DFT results

At the MACE-MPA-0+D3(BJ) (machine-learned potential) level, ordered Si₀.₂₅Ge₀.₇₅O₂ in C2, #5 shows an energy of mixing from SiO2 and GeO2 in the P41212 structure of 4.955 meV/atom.